{"formula": "Ti8Ge", "sg": "I4/mmm", "xc": "PET-MAD-S 1.6 (machine-learned potential)", "bulk modulus [GPa]": 99}
{"formula": "Co2CrGaO6", "sg": "R3", "case": "(0001) plane strained biaxially by +0.8%", "xc": "WC", "highest spin moment of any atom [μB]": 2.462}
{"formula": "ZrPo", "sg": "P6_3/mmc", "case": "ε_[1-100] = +1.5%, uniaxial", "xc": "HSE06 hybrid DFT", "theoretical band gap [eV]": 0.00}
{"formula": "Sr3In3Ge2TaO14", "sg": "P321", "xc": "DFT (PBEsol)", "electron effective mass [m0]": 0.39}
{"formula": "YSc2In3N6", "sg": "Cm", "xc": "DFT (PBEsol)", "theoretical band gap [eV]": 1.09}
{"formula": "ordered Hf0.2Ti0.8S2", "sg": "P-3m1", "case": "(0001) plane strained biaxially by +1.5%", "xc": "r2SCAN+D3(BJ)", "elastic strain energy [meV/atom]": 4.491, "mean in-plane normal stress in the tension-positive convention [GPa]": 2.613}
{"formula": "NbSn3Se7Te", "sg": "P3m1", "xc": "OFR2", "remark": "doubtful: it includes the strain energy of another functional's geometry", "ΔEf [eV atom⁻¹]": -0.28}
{"formula": "RhCo3Ni2Ga6", "sg": "I4/mmm", "case": "(110) plane strained biaxially by -1.5%", "xc": "PBEsol+DMFT", "maximum long-time d-shell magnetic moment in the paramagnetic phase [μB]": 0.349, "largest instantaneous d-electron local moment [μB]": 1.409, "quasiparticle mass enhancement 1/Z": 1.504}
{"formula": "In4N2AsSb", "sg": "P-4m2", "xc": "r2SCAN meta-GGA", "DOS within ~0.2 eV of EF [states/eV per atom]": 0.237}
{"formula": "Hf2Ga2C", "sg": "R-3m", "xc": "r2SCAN meta-GGA", "volume [Å³/atom]": 17.3}
{"formula": "CeIr2P2", "sg": "I4/mmm", "xc": "DFT (PBEsol)", "density ρ [g/cm3]": 12.21, "average nearest-neighbor distance [Å]": 2.523, "cell parameter a [Å]": 3.922, "lattice constant c [Å]": 10.37, "average Ir-site bond length (4 nearest neighbors) [Å]": 2.397}
{"formula": "NaInHfF6", "sg": "P312", "xc": "DFT (PBEsol)", "remark": "without LO-TO splitting", "highest-frequency Γ mode without LO–TO splitting [cm⁻¹]": 577}
{"formula": "C6H6Cl6FeO9Ru2", "sg": "P-1", "case": "at 1 GPa", "xc": "r2SCAN meta-GGA", "magnetic moment per atom [μ_B/atom]": 0.13}
{"formula": "TaNiCo4", "sg": "F-43m", "case": "with the lattice vectors of TaIrCo4", "xc": "HSE06 hybrid DFT", "remark": "doubtful: the cells may be in different spin or electronic states, so their differences needn't come from the stated change", "magnetic moment per atom [μ_B/atom]": 1.17}
{"formula": "GaAl7P2As6", "sg": "Pm", "case": "-2% biaxial strain in the (100) plane", "xc": "DFT (PBEsol)", "volume [Å³/atom]": 21.7}
{"formula": "C24H16", "sg": "P2_1", "case": "P = 8 GPa", "xc": "non-SCC DFTB+LJ (tight binding)", "directional harmonic mean hole mass ⟨1/mh*⟩⁻¹ [m0]": 4.160}
{"formula": "KNiO6I", "sg": "P312", "case": "+1.2% uniaxial strain along [0001]", "xc": "HSE06 hybrid DFT", "theoretical smallest direct gap [eV]": 3.266, "50th-percentile optical transition energy [eV]": 6.434, "elastic strain energy [meV/atom]": 0.467, "uniaxial stress σ (positive in tension) [GPa]": 0.716}
{"formula": "PbZnTe2", "sg": "R3m", "case": "(0001) plane strained biaxially by -1%", "xc": "DFT-LDA", "remark": "without LO-TO splitting", "highest-frequency Γ mode without LO–TO splitting [cm⁻¹]": 212}
{"formula": "ordered Hf0.5Zr0.25Ti0.25Se2", "sg": "C2/m", "xc": "r2SCAN+rVV10", "volume [Å³/atom]": 25.3}
{"formula": "CrAu6In", "sg": "P4/mmm", "case": "ferromagnetically ordered", "xc": "r2SCAN-L", "remark": "doubtful: it includes the strain energy of another functional's geometry", "ΔEf [eV atom⁻¹]": -0.03}
{"formula": "Ni3Li", "sg": "Pmm2", "xc": "HSE06 hybrid DFT", "magnetic moment per atom [μ_B/atom]": 0.48}
{"formula": "V6CrRu", "sg": "Cmmm", "case": "P = 20 GPa", "xc": "MS2", "DOS within ~0.2 eV of EF [states/eV per atom]": 0.929}
{"formula": "C6H16ClN", "sg": "P31c", "case": "P = 2 GPa", "xc": "r2SCAN+D3(BJ)", "(V − V0)/V0 [%]": -10.30}
{"formula": "Li6TeO6 (lithium orthotellurate)", "sg": "R-3", "xc": "DFT (PBEsol)", "remark": "without LO-TO splitting", "highest-frequency Γ mode without LO–TO splitting [cm⁻¹]": 680}
{"formula": "1T-SiTe2", "sg": "P-3m1", "lab value": "SiTe2 (phase not stated): density 4.39 g/cm³", "xc": "r2SCAN+rVV10", "cell parameter a [Å]": 3.784, "lattice constant c [Å]": 6.766, "density ρ [g/cm3]": 5.606, "average nearest-neighbor distance [Å]": 2.714, "minimum pair distance r_min around Si sites [Å]": 2.714}
{"formula": "Cr3PtN", "sg": "P-4m2", "xc": "MACE-MPA-0 (machine-learned potential)", "remark": "doubtful", "volume [Å³/atom]": 11.2}
{"formula": "ordered Hf0.5Zr0.25Ti0.25Si", "sg": "Pm", "case": "ε_[100] = -3%, uniaxial", "xc": "r2SCAN meta-GGA", "longest center-to-vertex distance in the Zr coordination polyhedron [Å]": 2.870, "average transverse strain [%]": 0.751}
{"formula": "HgZn3S4", "sg": "Amm2", "case": "Imm2 order", "xc": "PET-OMAD-S (machine-learned potential)", "ΔEf [eV atom⁻¹]": -0.65}
{"formula": "Fe3Zn", "sg": "R-3m", "case": "ferromagnetically ordered", "xc": "MS-PBEl", "DOS within ~0.4 eV of EF [states/eV per atom]": 0.772, "spin polarization near the Fermi level [%]": -52.66, "highest spin moment of any atom [μB]": 2.736}
{"formula": "C4H12Cl2CoN20", "sg": "P4nc", "case": "P = 16 GPa", "xc": "DD-RSH-CAM", "theoretical band gap [eV]": 5.27}
{"formula": "C2H4N2S2", "sg": "P2_1/c", "xc": "HSE06+D3", "remark": "doubtful", "directional harmonic mean hole mass ⟨1/mh*⟩⁻¹ [m0]": 1.766}
{"formula": "Sr6IrO", "sg": "P-31m", "case": "+1.6% uniaxial strain along [0001]", "xc": "r2SCAN+SOC", "volume [Å³/atom]": 40.7}